crystal & space group & method & result & lab value \\
\hline
Hf$_{3}$O$_{3}$N$_{2}$ & Cmcm, No. 63 & Boltzmann equation in the hybrid HSE06 & share of the lattice thermal conductivity that is tunnelling between modes at 300 K by the Boltzmann equation in HSE06 1.96 %; ratio of the best direction's lattice thermal conductivity to the worst's at 300 K by the Boltzmann equation in HSE06 1.43; lattice thermal conductivity in its worst direction at 300 K by the Boltzmann equation in HSE06 12.89 W/(m K); mean width of the phonons, as a share of their frequency, at 300 K by the Boltzmann equation in HSE06 1.33 %; mean lattice thermal conductivity at 300 K by the Boltzmann equation in HSE06 16.21 W/(m K); mean lattice thermal conductivity in HSE06 at 300 K in grains of 20 nm 4.56 W/(m K) & - \\
AlCdSbSe & R3m, No. 160 & Boltzmann equation in the hybrid HSE06 & share of the lattice thermal conductivity that is tunnelling between modes at 300 K by the Boltzmann equation in HSE06 0.71 %; ratio of the best direction's lattice thermal conductivity to the worst's at 300 K by the Boltzmann equation in HSE06 1.20; lattice thermal conductivity in its worst direction at 300 K by the Boltzmann equation in HSE06 7.97 W/(m K); mean width of the phonons, as a share of their frequency, at 300 K by the Boltzmann equation in HSE06 0.94 %; mean lattice thermal conductivity at 300 K by the Boltzmann equation in HSE06 9.01 W/(m K); mean lattice thermal conductivity in HSE06 at 300 K in grains of 20 nm 2.36 W/(m K) & - \\
MoLaO$_{4}$ & C2/c, No. 15 & Boltzmann equation in the hybrid HSE06 & share of the lattice thermal conductivity that is tunnelling between modes at 300 K by the Boltzmann equation in HSE06 18.66 %; mean width of the phonons, as a share of their frequency, at 300 K by the Boltzmann equation in HSE06 4.65 % & - \\
Sn$_{2}$ZnBeAs$_{4}$ & I$\bar{4}$2m, No. 121 & Boltzmann equation in the hybrid HSE06 & share of the lattice thermal conductivity that is tunnelling between modes at 300 K by the Boltzmann equation in HSE06 0.39 %; ratio of the best direction's lattice thermal conductivity to the worst's at 300 K by the Boltzmann equation in HSE06 1.24; lattice thermal conductivity in its worst direction at 300 K by the Boltzmann equation in HSE06 18.19 W/(m K); mean width of the phonons, as a share of their frequency, at 300 K by the Boltzmann equation in HSE06 0.48 %; mean lattice thermal conductivity in HSE06 at 300 K 21.0 W/(m K) & - \\
GaIn$_{3}$O$_{6}$ & R$\bar{3}$, No. 148 & Boltzmann equation in the hybrid HSE06 & share of the lattice thermal conductivity that is tunnelling between modes at 300 K by the Boltzmann equation in HSE06 6.00 %; ratio of the best direction's lattice thermal conductivity to the worst's at 300 K by the Boltzmann equation in HSE06 1.18; lattice thermal conductivity in its worst direction at 300 K by the Boltzmann equation in HSE06 9.80 W/(m K); mean width of the phonons, as a share of their frequency, in HSE06 at 300 K 2.2 %; mean lattice thermal conductivity in HSE06 at 300 K 11.01 W/(m K) & - \\
magnesium tetraboride & Pnma, No. 62 & Boltzmann equation in the hybrid HSE06 & share of the lattice thermal conductivity that is tunnelling between modes at 300 K by the Boltzmann equation in HSE06 3.62 %; ratio of the best direction's lattice thermal conductivity to the worst's at 300 K by the Boltzmann equation in HSE06 1.35; lattice thermal conductivity in its worst direction at 300 K by the Boltzmann equation in HSE06 13.16 W/(m K); mean width of the phonons, as a share of their frequency, at 300 K by the Boltzmann equation in HSE06 1.07 %; mean lattice thermal conductivity in HSE06 at 300 K 15.0 W/(m K) & - \\
mercury(II) sulfide & P6$_{3}$mc, No. 186 & Boltzmann equation in the hybrid HSE06 & share of the lattice thermal conductivity that is tunnelling between modes at 300 K by the Boltzmann equation in HSE06 11.45 %; mean width of the phonons, as a share of their frequency, at 300 K by the Boltzmann equation in HSE06 6.70 % & - \\
alpha-AlF3 & R-3c & Boltzmann equation in the hybrid HSE06 & share of the lattice thermal conductivity that is tunnelling between modes at 300 K by the Boltzmann equation in HSE06 3.78 %; ratio of the best direction's lattice thermal conductivity to the worst's at 300 K by the Boltzmann equation in HSE06 1.19; lattice thermal conductivity in its worst direction at 300 K by the Boltzmann equation in HSE06 16.69 W/(m K); mean width of the phonons, as a share of their frequency, in HSE06 at 300 K 1.5 %; mean lattice thermal conductivity in HSE06 at 300 K 17.72 W/(m K) & AlF3 (phase not stated): thermal conductivity = 0.31 W/(m K) (cross-plane, 0.194-0.544 um film on sapphire) \\